GaInP₂ (P3m1, #156), uniaxially strained by +2.4% along [0001] by PW91 -> average volume per atom 24.0 Å³ per atom